Calculated properties

Task: estimate the WC result for the (010) surface of Ge2Sc2SeTe4 [Cm] (11.5 Å film) (remark: doubtful: it includes the strain energy of another functional's geometry).
Answer: surface formation energy 0.26 J m-2